Calculated properties

| Formula | Case | Theory | Remark | d_TS(Si-Cl), breaking bond [Å] | Magnitude of the TS imaginary frequency with the slab atoms held fixed [1/cm] | Q_ads^TS (Bader, net) [e] | E_ZPE(TS) − E_ZPE(IS) [eV] |
|---|---|---|---|---|---|---|---|
| the reaction Si2Cl6* → SiCl2SiCl3* + Cl* on Si-terminated CoSi2(111) precovered with 1.3 iPr-amd per nm² | 1.49 nm² cell, iPr-amd: N,N'-diisopropylacetamidinate | rev-vdW-DF2 | - | 2.11 | 88 | -0.42 | -0.03 |
| adsorbed SiCl4 → adsorbed SiCl3 + adsorbed Cl on Ni/Si-terminated NiSi(111) bearing 1.9 acac ligands per nm² | 1.54 nm² cell, acac: acetylacetonate | rev-vdW-DF2 | the barrier may be too low, as DFT didn't follow the whole path | 2.62 | 106 | -0.76 | -0.05 |